DFT results

crystal & symmetry & theory & elastic stiffness c44 [GPa] & Poisson's ratio (Voigt–Reuss–Hill average) & longitudinal sound velocity vl (polycrystalline) [km s⁻¹] & polycrystalline transverse sound velocity [km s⁻¹] & θD^el [K] \\
\hline
ordered CdS0.75Te0.25 & P3m1 & Stillinger-Weber (force field) & 30.94 & 0.255 & 4.389 & 2.517 & 277.9 \\
HgZn3S3Se & P3m1 & Stillinger-Weber (force field) & 24.08 & 0.355 & 4.519 & 2.144 & 257.6 \\